Simulation summary

crystal & symmetry & method & remark & lead of parallel spins over the best other order [meV per magnetic atom] \\
\hline
Ti$_3$Cr$_3$GeSiSb & P$\bar{6}$, hexagonal & DFT (r2SCAN) & - & 117 \\
Fe$_2$NiPdAl$_4$ & P4/mmm, tetragonal & r2SCAN+rVV10 & - & -114 \\
W5O12 & P213 & r2SCAN+U & - & -18 \\
K$_4$Fe$_3$GaO$_8$ & Cc, monoclinic & r2SCAN+U & - & -150 \\
Fe$_3$Pt & Fm$\bar{3}$m, cubic & DFT (r2SCAN) & - & 193 \\
cubic IrHfBa$_{2}$O$_{6}$ & #225 & DFT (r2SCAN) & - & 40 \\
Y$_2$CoTi$_2$N$_5$ & P$\bar{1}$, triclinic & DFT (r2SCAN) & - & -8 \\
Co$_2$Zr$_2$TaN$_5$ & Cm, monoclinic & DFT (r2SCAN) & - & -35 \\
Mo$_2$TcO$_8$ & C2/m, monoclinic & r2SCAN+U & - & -96 \\
Mg7Sc5Ti6S24 & P-3m1 & DFT (r2SCAN) & the magnetic order is undecided & -1 \\
vanadium(IV) oxide & Pmn2$_1$, orthorhombic & r2SCAN+U & - & 4 \\
diiron triselenide & Pmmn, orthorhombic & r2SCAN+rVV10 & - & -411.1 \\
Cu2TiO4 & P-1 & DFT (r2SCAN) & - & -25.6 \\
Mg$_{11}$Ni$_2$Mn$_7$Ge$_{10}$O$_{40}$ & R$\bar{3}$m, rhombohedral & r2SCAN+U & - & -34 \\
Mn$_2$Fe$_4$O$_9$ & C2/c, monoclinic & r2SCAN+U & - & -187.5 \\
Cs2PbFeI5F & Cm & r2SCAN+U & - & -4 \\